Simulation summary

r²SCAN gives NiInBi (P63mc) a DOS near E_F (about ±0.2 eV) of 0.533 states/eV per atom.